Simulation summary

Co2Ni2SiGe (space group Pm) (+1.5% uniaxial strain along [001]) was studied in GGA-PBE, where its electronic density of states near the Fermi level (within about 0.4 eV) equals 0.791 states/eV per atom, its E(ε) − E(0) equals 1.560 meV/atom and its uniaxial stress (tension positive) equals 2.805 GPa.
TaNb3O8 (space group C2/m) (at 5 GPa) was studied in GGA-PBE, where its electronic density of states near the Fermi level (within about 0.4 eV) equals 0.440 states/eV per atom.
HfTaMoC3 (space group P3m1) was studied in TPSS, where its electronic density of states near the Fermi level (within about 0.4 eV) equals 0.381 states/eV per atom.
Hf2Zr2Ti3N7 (space group R3m) (-0.75% biaxial strain in the (0001) plane) was studied in r2SCAN+rVV10, where its electronic density of states near the Fermi level (within about 0.4 eV) equals 0.332 states/eV per atom.
Within r2SCAN meta-GGA, Ge2Sn5C5 (space group P3m1) (at 1 GPa) is found to have an electronic density of states near the Fermi level (within about 0.4 eV) of 0.259 states/eV per atom.
Within GGA-PBE, MnFe2CoNi8 (space group Pmm2) (+1.6% biaxial strain in the (010) plane, other dimensions held) is found to have an electronic density of states near the Fermi level (within about 0.4 eV) of 0.864 states/eV per atom, a spin polarisation of the electronic states near the Fermi level of -42.43 %, a maximum spin magnetic moment on a single atom of 3.357 Bohr magnetons, an E(ε) − E(0) of 7.178 meV/atom and an avg. in-plane stress (+ = tension) of 6.113 GPa.
Within DFT-LDA, Mo3ReS5Se3 (space group P3m1) (+0.8% biaxial strain in the (0001) plane) is found to have an electronic density of states near the Fermi level (within about 0.4 eV) of 0.252 states/eV per atom and a maximum spin magnetic moment on a single atom of 0.000 Bohr magnetons.
Sc5CoSb3 (space group P63/mcm) was studied in DFT-LDA, where its electronic density of states near the Fermi level (within about 0.4 eV) equals 0.893 states/eV per atom and its maximum spin magnetic moment on a single atom equals 0.000 Bohr magnetons.
Ta2Al3C4 (space group P63/mmc) was studied in GGA-PBE, where its electronic density of states near the Fermi level (within about 0.4 eV) equals 0.136 states/eV per atom.
Within GGA-PBE, Ti3Ta3Al2C4 (space group P-3m1) (+2.4% biaxial strain in the (0001) plane) is found to have an electronic density of states near the Fermi level (within about 0.4 eV) of 0.324 states/eV per atom, an E(ε) − E(0) of 18.49 meV/atom and an avg. in-plane stress (+ = tension) of 9.025 GPa.
CrFePtPd (space group Pmm2) (+3.38% shear strain between [001] and [010]) was studied in GGA-PBEsol, where its electronic density of states near the Fermi level (within about 0.4 eV) equals 0.952 states/eV per atom, its maximum spin magnetic moment on a single atom equals 2.812 Bohr magnetons, its E(ε) − E(0) equals 6.732 meV/atom and its shearing stress (τ) equals 4.732 GPa.
TaTiN2 (space group P-6m2) was studied in GGA-PBE, where its electronic density of states near the Fermi level (within about 0.4 eV) equals 0.406 states/eV per atom, its spin polarisation of the electronic states near the Fermi level equals -22.16 %, its maximum spin magnetic moment on a single atom equals 0.420 Bohr magnetons and its relative energy vs. the Imm2 ordering with 62% heteroatomic pairs equals -17.42 meV/atom.
Hf3SnSe8 (space group P-3m1) (on the lattice of Hf3SnS8) was studied in GGA-PBE, where its electronic density of states near the Fermi level (within about 0.4 eV) equals 0.148 states/eV per atom.
Ni9Sn2Sb (space group I4/mmm) (+3% uniaxial strain along [100]) was studied in GGA-PBE (remark: doubtful: the average over energy may be far from the value at the Fermi level itself, and can even change the other way), where its electronic density of states near the Fermi level (within about 0.4 eV) equals 0.873 states/eV per atom.
Within r2SCAN meta-GGA, TiTaNb5Ru7 (space group Amm2) is found to have an electronic density of states near the Fermi level (within about 0.4 eV) of 0.755 states/eV per atom.
Within DFT-LDA, Si7Ge3Sn4 (space group R3m) (at 1.5 GPa) (remark: doubtful) is found to have an electronic density of states near the Fermi level (within about 0.4 eV) of 0.103 states/eV per atom.
AuAg9In2 (space group Cmmm) was studied in GGA-PBE, where its electronic density of states near the Fermi level (within about 0.4 eV) equals 0.289 states/eV per atom.
MoReSn2S8 (space group P3m1) (-1% biaxial strain in the (0001) plane) was studied in PBE+D3(BJ), where its electronic density of states near the Fermi level (within about 0.4 eV) equals 0.232 states/eV per atom, its E(ε) − E(0) equals 2.984 meV/atom and its avg. in-plane stress (+ = tension) equals -2.425 GPa.
RhCo (space group P3m1) (P3m1 order with 38% unlike pairs) was studied in WC, where its electronic density of states near the Fermi level (within about 0.4 eV) equals 1.317 states/eV per atom, its spin polarisation of the electronic states near the Fermi level equals -15.85 % and its maximum spin magnetic moment on a single atom equals 1.817 Bohr magnetons.
Within optB88-vdW, Ta2NbCN2 (space group Pm) is found to have an electronic density of states near the Fermi level (within about 0.4 eV) of 0.243 states/eV per atom.
Co2Si (space group Pnma) (no spin) was studied in r2SCAN+rVV10, where its electronic density of states near the Fermi level (within about 0.4 eV) equals 0.907 states/eV per atom.
Sr3TiMoO7 (space group I4mm) (+1.6% uniaxial strain along [100], other dimensions held) was studied in GGA-PBEsol, where its electronic density of states near the Fermi level (within about 0.4 eV) equals 0.230 states/eV per atom, its E(ε) − E(0) equals 2.955 meV/atom and its uniaxial stress (tension positive) equals 4.802 GPa.
Within LAK, Ta3AlC2 (space group P63/mmc) (-1% uniaxial strain along [0001]) is found to have an electronic density of states near the Fermi level (within about 0.4 eV) of 0.165 states/eV per atom.
HfZrTi2Si8 (space group Cm) (at 6 GPa) was studied in DFT-LDA, where its electronic density of states near the Fermi level (within about 0.4 eV) equals 0.265 states/eV per atom.